GGA-PBE gives SnGeSiN4 (space group P21/m) a mean nearest-neighbour (NN) distance of tin for a coordination number of 4 of 2.028 angstrom.

GGA-PBEsol predicts that La2Pt3AuSnSi3 (space group P1) has a mean nearest-neighbour (NN) distance of tin for a coordination number of 4 of 2.620 angstrom.

GGA-PBEsol predicts that GeHfSn2Si2N8 (space group Pm) has a mean nearest-neighbour (NN) distance of tin for a coordination number of 4 of 2.024 angstrom and a mean nearest-neighbour (NN) distance of hafnium for a coordination number of 4 of 2.024 angstrom.

GGA-PBEsol predicts that Zn2SnGeN4 (space group Pc) has a mean nearest-neighbour (NN) distance of tin for a coordination number of 4 of 2.050 angstrom.